Calculated properties

With optPBE-vdW, we obtain for a (101̄0)-oriented Ti₂Ge surface (P6̄2m, no. 189) (t_film = 17.9 Å) an electronic DOS in a window of about ±0.2 eV centered on the Fermi energy of 0.925 states/eV per atom.

With TM, we obtain for bismuth on the selenium site in Cd₂MgS₂Se (Imm2, no. 44) (on 1 of 5 sublattice sites) a total spin moment ms of the cell of 1 Bohr magnetons and a max. atomic spin moment ms of 0.295 Bohr magnetons.

Calculations on the (001) surface of Au8AgIn2 (Immm) (5.9 Å film) with r2SCAN meta-GGA yield a surface energy of 0.88 J/m².

With HSE12s, we obtain for SnFeLa₂O₆ (R3̄, no. 148) (remark: not the ground state) a calculated energy gap between occupied and unoccupied states of 3.426 eV and a max. atomic spin moment ms of 3.644 Bohr magnetons.

With HSE06+D3(BJ), we obtain for a sheet of ThSe2Cl2 (C2/m) (1 layer) a me* of 1.38 mₑ.

Calculations on a neutral tin-on-tantalum antisite defect (site 1 of 2) in SnTa₃ (P4/mmm, no. 123) (32-atom simulation cell, Sn-rich chemical potentials) with DFT-LDA (remark: doubtful: it includes the strain energy of another functional's geometry) yield a defect formation energy of 0.72 eV.

Calculations on a neutral N interstitial in CaPtN (P42/mmc) (24-atom cell) with rSCAN yield an electronic DOS in a window of about ±0.4 eV centered on the Fermi energy of 0.316 states/eV per atom.

Calculations on In₂NiLu (Cmcm, no. 63) with HSE06 hybrid DFT yield a volume per atom of 20.1 Å3/atom.

With OFR2, we obtain for PdRh₄V₅ (P4/mmm, no. 123) (remark: doubtful: it includes the strain energy of another functional's geometry) a formation energy per atom of -0.34 eV per atom.

Calculations on zirconium on the titanium site (site 2 of 2) in V₃TaTi₄C₄ (R3m, no. 160) (on 1 of 8 sublattice sites) with r2SCAN meta-GGA yield an electronic DOS in a window of about ±0.4 eV centered on the Fermi energy of 0.739 states/eV per atom.

With DFT (PBEsol), we obtain for a neutral missing indium atom in InCuPt₂ (I4/mmm, no. 139) (pure-element reservoirs, 32-atom supercell) a defect formation energy of 2.86 eV.

Calculations on zinc-blende gallium bismuthide with r2SCAN meta-GGA yield a volume per atom of 32.1 Å3/atom.

Calculations on the neutral hydrogen interstitial in Al₃Ga₄P₃As₄ (Cm, no. 8) (cell size N_atoms = 28) with r2SCAN+rVV10 yield a total spin moment ms of the cell of 1 Bohr magnetons and a max. atomic spin moment ms of 0.082 Bohr magnetons.

Calculations on a sheet of Sb2S3 (P-1) (2 layers) with r2SCAN+D3(BJ) yield a hole conductivity effective mass (directional harmonic mean) of 1.360 mₑ.

With r2SCAN meta-GGA, we obtain for tin on the germanium site in thortveitite-type scandium pyrogermanate (on 1 of 6 sublattice sites) an energy of substitution of 1.07 eV.

Calculations on the (110) surface of Ca2PdAu (Fm-3m) (7.5 Å film) with r2SCAN+SOC yield a calculated energy band gap of 0.00 eV.

Calculations on a (100)-oriented Ir₂USi₂ surface (P4/nmm, no. 129) (t_film = 8.1 Å) with r2SCAN meta-GGA (remark: not the ground state; doubtful) yield a surface energy of 1.83 J/m².

With optB88-vdW, we obtain for NbZr₂HfN₄ (P4/mmm, no. 123) an electronic DOS in a window of about ±0.4 eV centered on the Fermi energy of 0.332 states/eV per atom.

With PBEsol+D3, we obtain for GaAl3P2Sb2 (Amm2) a calculated width of the largest electronic gap close to EF of 0.426 eV and a calculated energy gap between occupied and unoccupied states of 0.426 eV.

With r2SCAN meta-GGA, we obtain for IrAlO4 (Cmmm) an incompressibility of 251 GPa.

With HSE06 hybrid DFT, we obtain for HgZnCd₄Se₅Te (Cm, no. 8) a formation energy per atom of -0.66 eV per atom.

Calculations on Ta6SbAs8P3 (Cm) (middle pair) with DFT (PBEsol) (remark: doubtful: the reference from which the result counts may be unsound) yield a defect pairing energy (negative when pairing is favourable) of -0.089 eV.

Calculations on a (112̄0)-oriented Al₂IrLa surface (R3m, no. 160) (t_film = 4.4 Å) with MACE-MPA-0 (machine-learned potential) yield a surface energy of 1.10 J/m².

Calculations on a neutral missing arsenic atom in Co₅CrAs (P4/mmm, no. 123) (pure-element reservoirs, 28-atom supercell) with r2SCAN meta-GGA yield a defect formation energy of 4.24 eV.

Calculations on a film, in (112̄0) orientation, of NiPd (about 8 Å thick, with iron in place of the outermost palladium) with HSE06 hybrid DFT yield an electronic DOS in a window of about ±0.2 eV centered on the Fermi energy of 0.311 states/eV per atom, a DOS spin polarization near EF of -10.49 % and a max. atomic spin moment ms of 3.562 Bohr magnetons.

With DFT (PBEsol), we obtain for PtCo₄Ir (P3̄m1, no. 164) an electronic DOS in a window of about ±0.2 eV centered on the Fermi energy of 1.083 states/eV per atom, a DOS spin polarization near EF of -35.34 % and a max. atomic spin moment ms of 1.811 Bohr magnetons.

With DFT (PBEsol), we obtain for ZnGeWO6 (P-31c) an incompressibility of 217 GPa.

Calculations on a neutral missing calcium atom (next to 12 Al, 1 Ca and 3 La) in Al₈LaCa₃ (R3m, no. 160) (cell size N_atoms = 48) with r2SCAN-L yield an electronic DOS in a window of about ±0.4 eV centered on the Fermi energy of 0.520 states/eV per atom.

With r2SCAN meta-GGA, we obtain for PdGeSe (Pca21) a formation energy per atom of -0.45 eV per atom.

Calculations on a neutral missing nickel atom (site 2 of 4) in Sn₂Ni₉Sb (I4/mmm, no. 139) (pure-element reservoirs, 48-atom supercell) with r2SCAN meta-GGA yield a defect formation energy of 0.51 eV.

Calculations on the (100) surface of CaRu2As2 (I4/mmm) (8.3 Å film) with DFT (PBEsol) yield a surface energy of 1.65 J/m².

With DFT (PBEsol), we obtain for a (100)-oriented CuPdSrAsSb surface (P4/nmm, no. 129) (t_film = 9.0 Å) an E_vac − EF of 4.06 eV.